First-principles data

SiH3(NMe2) adsorbed on TiN(111), with a full layer of O in the places of the next N, molecularly adsorbed at 1.08 per nm² | vdW-DF2 (remark: not checked against measurements; an idealized termination; a bond of the surface opens) | E_slab+ads − E_slab − E_ads,free: -1.37 eV
non-crystalline In–Ga–Zn oxide with [In]:[Ga]:[Zn] = 2:2:1, O atom (bonded to 3 Zn; 3.11 Å from the defect) at interstitial H (charge -1; as H on metal; nearest metals Zn at 1.7 Å, Ga at 1.7 Å, Ga at 3.1 Å, Ga at 3.4 Å and Zn at 3.5 Å) | HSE06 on r2SCAN geometries (remark: such values missed their lab check; a learned potential made the glass; usually not the lowest form at this charge) | ¹⁷O quadrupole coupling C_Q (eQV_zz/h): 4.69 MHz
the gas-phase dissociative electron attachment e⁻ + AlMe2(NMe2) → AlMe(NMe2)⁻ + CH3 | r2SCAN-D4//ωB97X-D3(BJ) (remark: not checked against measurements) | thermochemical threshold at 0 K: 2.43 eV
amorphous InGaZnO4 of low density (4.75 g/cm³), O atom (bonded to 1 In and 2 Zn at 1.82 to 2.06 Å), defect-free, quenched sample 5 | r2SCAN with semicore states (remark: such values missed their lab check; a learned potential made the glass) | ¹⁷O quadrupole coupling C_Q (eQV_zz/h): 3.64 MHz
non-crystalline In–Ga–Zn oxide with [In]:[Ga]:[Zn] = 2:3:1, O atom (bonded to 1 In and 2 Ga; 3.92 Å from the defect) at interstitial H (charge +1; as a hydroxyl; nearest metals Ga at 2.4 Å, Ga at 2.5 Å, Ga at 2.8 Å, Ga at 2.8 Å and In at 3.2 Å) | r²SCAN (remark: such values missed their lab check; a learned potential made the glass) | ¹⁷O quadrupole coupling C_Q (eQV_zz/h): 4.85 MHz | quadrupolar asymmetry parameter ηQ: 0.83
ZrO2, tetragonal, S.G. P42/nmc, 18.8% of cation sites occupied by Ti, no applied stress, one SQS realization with cell contents Zr26Ti6O64 | HSE06 (remark: not checked against measurements; the tetragonal cell is distorted, and is tetragonal only on average) | orientationally averaged ε∞: 4.79
amorphous InZnO_x (In/Zn = 1/2), O atom (neighbours In at 2.16 Å (which has 4 O), In at 2.25 Å (6 O), In at 2.37 Å (6 O), In at 2.44 Å (6 O); 2.66 Å from the defect) at an O vacancy (charge +1; the missing O was bonded to 2 In and 2 Zn; nearest metals In at 1.8 Å, Zn at 2.0 Å, In at 2.6 Å, Zn at 3.0 Å and Zn at 3.0 Å) | HSE06 on r2SCAN geometries (remark: not checked against measurements; a learned potential made the glass; this form is never the stable one in HSE06) | contact hyperfine parameter for O-17: -35.3 MHz | smallest-magnitude ¹⁷O A-tensor principal component: -17.0 MHz | oxygen-17 principal hyperfine parameter A of intermediate magnitude: -17.6 MHz | principal value of A(¹⁷O) with the largest magnitude: -71.3 MHz
Si28B6P4O75 model of BPSG with three B and two P for every 14 Si, one Kr atom, at rest in the lowest-energy site of one cell, centered 3.02 Å from the nearest atom of the pristine glass, shortest contact Kr–O 3.15 Å | r2SCAN+rVV10 (remark: the glass is a bond-switching model) | harmonic wavenumber ν̃ of the highest-frequency guest mode in a rigid glass matrix: 80 cm^-1 | 2nd highest harmonic frequency of the guest (host atoms fixed): 50 cm^-1 | 3rd highest harmonic frequency of the guest (host atoms fixed): 40 cm^-1